Calculated properties

diamond cubic Si (space group Fd-3m), Zn on Si's site next to interstitial Cu, charge 0, spin 1/2, about Cs symmetry, nucleus: Si with 4 Si at 2.35 to 2.36 Å, 3.86 Å from the atom with the most spin, mean of 2 alike
functional: DD-PBE0 on HSE06 geometries
remark: the isotropic part lacks core polarization
²⁹Si isotropic hyperfine coupling constant: -9.08 MHz
²⁹Si anisotropic hyperfine parameter b (with A∥ = a + 2b): -3.60 MHz